Computed values

According to r2SCAN+rVV10, C3H14FInN2O6P2 (P-1) has a Pugh's ratio B/G of 2.49, a longitudinal elastic wave velocity (vl) of 4.43 km s⁻¹, a sound velocity vT (shear mode) of 2.27 km s⁻¹, a Debye sound velocity vD of 2.54 km s⁻¹, a TD of 366 K and a minimum lattice thermal conductivity κ_min of 1.2 W/(m·K).

According to r2SCAN, Co2CrMo (P4/mmm) (remark: metallic, and in good metals electrons carry most of the heat) has a Pugh's ratio B/G of 1.69, a longitudinal elastic wave velocity (vl) of 5.87 km s⁻¹, a sound velocity vT (shear mode) of 3.38 km s⁻¹, a Debye sound velocity vD of 3.75 km s⁻¹, a TD of 484 K and a minimum lattice thermal conductivity κ_min of 1.3 W/(m·K).

At the r2SCAN level, Ca2Li2Si5O13 (P-1) shows a Pugh's ratio B/G of 1.71, a longitudinal elastic wave velocity (vl) of 7.28 km s⁻¹, a sound velocity vT (shear mode) of 4.17 km s⁻¹, a Debye sound velocity vD of 4.64 km s⁻¹, a TD of 600 K and a minimum lattice thermal conductivity κ_min of 1.6 W/(m·K).

According to r2SCAN+rVV10, Ta3Te2 (I4/mmm) (remark: metallic, and in good metals electrons carry most of the heat) has a Pugh's ratio B/G of 2.12, a longitudinal elastic wave velocity (vl) of 3.08 km s⁻¹, a sound velocity vT (shear mode) of 1.66 km s⁻¹, a Debye sound velocity vD of 1.85 km s⁻¹, a TD of 195 K and a minimum lattice thermal conductivity κ_min of 0.45 W/(m·K).